Calculated properties

We ran WC on SiGe in P3m1 and found that its calculated maximum bandgap in the neighbourhood of the Fermi energy is 0.299 eV and its calculated gap between the highest occupied and lowest unoccupied levels is 0.299 eV. Experimentally, Si0.5Ge0.5 (alloy, amorphous) has an optical gap of 1.45 eV (film, hydrogenated a-Si,Ge:H, about 50 at.% Ge, glow discharge, Tauc plot).